Simulation summary

* pristine ruthenium (0001) surface, one impact of a neutral 35 eV Ar atom, incident along the normal, aimed at a point 0.1 Å from the middle of the widest gap between the top atoms, on a line that passes 1.46 Å from Ru at the top and 1.58 Å from Ru at the top, slab at 0 K, at the moment of the greatest force on the projectile: r2SCAN molecular dynamics (remark: one trajectory, not a mean) net force on the projectile 28.1 eV/Å, projectile–nearest Ru distance 1.67 Å, instantaneous penetration depth of the projectile from the topmost host atom (negative above it) -0.65 Å, instantaneous projectile kinetic energy 14.88 eV
* Cu at the Rh/β-Si3N4 coincidence phase boundary, (111) plane of Rh against (0001) plane of β-Si3N4, one solute per 1.56 nm² of interface, lattice-matched at 25:3 surface cells with a 30° twist, mismatch strain of 2% and 2% taken up by Si3N4: DFT (PBEsol) (remark: not checked against measurements; an idealized interface, with no sites tried inside the Si3N4) segregation energy at the preferred site with respect to the substitutional position in bulk Rh (negative = exothermic) -0.54 eV
* abstraction reaction MoO2Br2 + H → MoO2Br + HBr in the gas phase: transition-state theory with Eckart tunneling on PW6B95-D3(BJ)//ωB97X-D3(BJ) (remark: not checked against measurements; a far lower saddle may exist; another path may be far faster) log₁₀ of the rate coefficient in cm³ molecule⁻¹ s⁻¹ at 100 °C in the high-pressure limit -13.8, log₁₀ of the rate coefficient in cm³ molecule⁻¹ s⁻¹ at 200 °C in the high-pressure limit -13.1, log₁₀ of the rate coefficient in cm³ molecule⁻¹ s⁻¹ at 300 °C in the high-pressure limit -12.7, log₁₀ of the rate coefficient in cm³ molecule⁻¹ s⁻¹ at 400 °C in the high-pressure limit -12.3
* CHCHCCHO(a) → CHCHCCH(a) + O(a) on the Cu(111) facet: rev-vdW-DF2 (remark: this method missed its lab check) energy barrier for the surface reaction from the adsorbed initial state 1.95 eV
* 4H-carborundum, As_Si-N_C complex, 4H polytype, charge +1, spin 1/2, on the hexagonal site of C and the quasi-cubic site of Si, about Cs symmetry, nucleus: Si with 4 C at 1.88 Å, 3.03 Å from the atom with the most spin: r2SCAN on HSE06 geometries (remark: the isotropic part lacks core polarization) Si-29 contact hyperfine constant -19.1 MHz, axial component b of the ²⁹Si hyperfine tensor (A∥ = a + 2b) -1.97 MHz
* N dopant at the O site of amorphous Ga-Zn-O with cation ratio Ga:Zn = 2:1, at the position of a host O atom formerly bound to Ga (1.85 Å), Ga (1.90 Å) and Ga (1.90 Å): hybrid DFT (HSE06) (remark: a learned potential made the glass; not checked against measurements, and a related check on crystals missed; the RPA puts such levels lower in energy; one site in one model) (-1/+1) thermodynamic transition level below the conduction band edge 1.54 eV
* ruthenium monoaluminide (RuAl) [Pm-3m, #221], isolated 1.05 nm thick (110) slab, at 300 K, for charge transport in the [1-10] direction in a slab of 5 atomic planes: PBEsol + non-self-consistent spin-orbit coupling on rescaled r2SCAN geometries (remark: not checked against measurements; functionals differ widely on its moments) ballistic conductance per unit width 11.8 G₀/nm, specific ballistic conductance Gb/A 0.869 ×10¹⁵ S/m², ballistic conductance per unit area relative to bulk 0.650, σ/σ_bulk in the constant relaxation time approximation with τ = τ_bulk 0.479
* PhMe adsorbed on Mo(110): RPBE//rev-vdW-DF2 (remark: the same calculation in rev-vdW-DF2 missed its lab check) adsorbate binding energy (negative = attractive) -0.81 eV, reaction energy of formation from gaseous CH4 and gaseous H2 6.87 eV
* 180° ferroelectric domain wall lying in the (10-10) plane of wurtzite Al0.750Lu0.250N, zigzag-type IDB*, one random solid-solution snapshot, N = 216 sites: HSE06 on r2SCAN+rVV10 geometries (remark: not checked against measurements) wall energy 135 mJ/m², mean energy barrier for one-step propagation of a planar domain wall 409 mJ/m²
* gas-phase dissociative ionization e⁻ + Si(NMe2)(OEt) → Si(NMe2) + OEt⁺ (rearranged) + 2 e⁻: ωB97M-V//ωB97X-D3(BJ) (remark: not checked against measurements) thermodynamic threshold energy at 0 K 10.87 eV
* amorphous In-Ga-Zn oxide (In:Ga:Zn = 4:2:3), O atom (bonded to 2 In, 1 Ga and 1 Zn at 1.88 to 2.21 Å), defect-free, quenched sample 4: LAK on r2SCAN geometries (remark: such values missed their lab check; a learned potential made the glass) ¹⁷O C_Q -1.57 MHz
* WCl6 + AlH(CH3)2 → WHCl5 + Al(CH3)2Cl (gas-phase ligand exchange): ωB97M-V//ωB97X-D3(BJ) κ_Eckart (highest TS, 100 °C) 1, κ_Eckart (highest TS, 200 °C) 1, κ_Eckart (highest TS, 300 °C) 1, κ_Eckart (highest TS, 400 °C) 1
* Si-for-Co substitution at the CSL interface of B20 CoSi(001) and TiN(111) (N-terminated), ground-state site, one antisite per 1.15 nm² of interface, 6:15 surface-cell match, rotation angle 0°, TiN under 1.5% and -2.4% in-plane strain: DFT (r2SCAN) (remark: an idealized interface, with no sites tried inside the TiN; may not be fully relaxed; the host has moments that may be an artifact; the interface was relaxed in a higher electronic state) Si antisite to nearest N separation 1.75 Å, d_min(Si-Si) from the antisite atom 2.36 Å, Si antisite Bader charge 0.89 e, Hirshfeld magnetic moment of the Si antisite 0.01 μ_B, Voronoi volume of the Si antisite 11.2 Å³
* amorphous InGaZnO4 with 6.9 OH per nm², reaction HfCl4 → HfCl4* (between the inhibitors) at a full inhibitor layer of (dimethylamino)trimethylsilane (bound by SiMe3(NMe2) + H* → SiC3H9* + C2H7N; 3.4 per nm²), less one molecule per cell,, 1.16 nm² cell: HSE06-D3(BJ)//r2SCAN+rVV10 (remark: not checked against measurements; one patch of a glass that a learned potential made; the slab has a lower form; the top may be a constrained point on the way into the layer) TS energy relative to separated reactants -0.42 eV, barrier height measured from the adsorbed state 0.23 eV
* the gas-phase dissociative ionization e⁻ + SnMe(NMe2)3 → SnMe(NMe2)2 + NMe2⁺ + 2 e⁻: B2GP-PLYP-D3(BJ)//ωB97X-D3(BJ) (remark: not checked against measurements; a ground state's spin is unsure; the ion is taken intact, though it has a lower isomer) thermodynamic threshold energy at 0 K 11.36 eV
* TaH2Cp adsorbed on Si-terminated TaSi2(10-12): optB88-vdW//rev-vdW-DF2 (remark: the same calculation in rev-vdW-DF2 missed its lab check; the surface itself rearranges) formation energy, ΔE_form, using solid Ta, CH4 gas and H2 gas as references 3.00 eV